According to ωB97X-D3(BJ), gaseous FeF2(CO)3 (name: tricarbonyldifluoroiron) has a maximum bond angle θ(C-Fe-F) of 102 deg and a ∠F–Fe–F of 157 deg. According to ωB97X-D3(BJ), gaseous FeF2(CO)4 (name: tetracarbonyldifluoroiron) (remark: a ground state's spin is unsure) has a maximum bond angle θ(C-Fe-F) of 176 deg and a ∠F–Fe–F of 92 deg.